At the r2SCAN level, NpAsS in P4/nmm shows a volume of 21.4 Å³ per atom.
According to LDA, the Rh₃Ni(110) surface in Pmmm (10.8 Å thick film) has a calculated band gap of 0.00 eV.
At the PET-MAD-S 1.6 (machine-learned potential) level, Nb₃Ru₄Ga in R3̄m shows a formation energy of -0.41 eV per atom.
According to HSE06, Sb substituting for Nb in A15 Nb3Sn in Pm-3n (1 in 24) has a density of states within about 0.4 eV of the Fermi level of 0.651 states/eV per atom.
At the r2SCAN level, a bromine substitutional on selenium (4-fold site) in Bi₂Se₃O₁₀ in C2/c (1/6 substitution) shows a lattice constant a of 16.78 Å, a lattice constant b of 7.294 Å, a lattice constant c of 8.091 Å, a mean distance from the doped site to its 4 nearest neighbours of 1.792 Å and a change in volume per atom of -0.037 %.
At the r2SCAN level, LaCu₃Ge₂ in P6₃/mmc shows a formation energy of -0.39 eV per atom.
According to TM, the FeIr₂Pd(112̄0) surface in R3̄m (8.1 Å thick film) has a net magnetic moment of 0.68 μB per atom.
According to MS-B86bl, MgPbSn₄Se₆ in P2/m (remark: doubtful: the k-points may have missed a band edge, or a crossing of bands) has a calculated gap between filled and empty levels of 0.029 eV.
According to PBEsol, the (11-20) surface of YNiCuZn in R3m (4.1 Å film) has a surface energy of 1.49 J/m².
According to HSE06, the InTeS₂(101̄0) surface in R3̄m (10.9 Å thick film) has a density of states within about 0.2 eV of the Fermi level of 0.138 states/eV per atom.
According to MACE-MPA-0 (machine-learned potential), ZrW2CrMo2N6 in P312 has a volume of 10.2 Å³ per atom.
According to MACE-MPA-0 (machine-learned potential), the Fe₃Co₂(001) surface in I4/mmm (7.0 Å thick film) has a surface energy of 2.58 J/m².
At the r²SCAN+SOC level, a neutral Hf-on-Mg antisite in MgHfPtZn in F-43m (32-atom cell, from the pure elements) (remark: doubtful: it includes the strain energy of another functional's geometry) shows a formation energy of 0.12 eV.
At the r2SCAN level, the CaMg₅Y₄(101) surface in P4/mmm (11.1 Å thick film) shows a surface energy of 1.02 J/m².
At the rVV10 level, ordered MoS₀.₅SeTe₀.₅ in P6̄m2 shows a shear modulus (Hill average) of 30.79 GPa, a Young's modulus (Hill average) of 76.38 GPa, an elastic constant C11 of 158.7 GPa, an elastic constant C12 of 39.93 GPa and an elastic constant C13 of 13.97 GPa.
According to MACE-MPA-0 (machine-learned potential), MoPt₂Se₄STe in P1 (remark: doubtful: it includes the strain energy of another functional's geometry) has a formation energy of -0.33 eV per atom.
According to MS0, Y₂Sc₂Cu₄O₄TeSe₃ in I4mm (remark: doubtful: it includes the strain energy of another functional's geometry) has a formation energy of -1.97 eV per atom.
According to r2SCAN, the Gd₂ZrO₅(001) surface in Cmcm (16.3 Å thick film) has a net magnetic moment of 1.75 μB per atom.
At the PBEsol level, the NaPbIrH₆(110) surface in F4̄3m (10.4 Å thick film) shows a surface energy of 0.25 J/m².
At the r2SCAN level, a lanthanum substitutional on barium (site 2 of 2) in Ba₂NiP in R3m (1/14 substitution) shows a substitution energy of -0.43 eV.
At the WC level, NiRu₈ in I4/mmm (remark: doubtful: it includes the strain energy of another functional's geometry) shows a formation energy of 0.11 eV per atom.
According to WC, a neutral copper-on-indium antisite in ordered CuIn₀.₅Al₀.₅O₂ in Pmma (32-atom simulation cell, with respect to the elemental phases) (remark: doubtful: it includes the strain energy of another functional's geometry) has a formation energy of 2.37 eV.
At the r2SCAN level, the (100) surface of ScZr7 in Immm (7.8 Å film) shows a calculated band gap of 0.00 eV.
At the r2SCAN level, Hf₅MoFe₄ in P4/mmm shows a density of states within about 0.2 eV of the Fermi level of 0.433 states/eV per atom.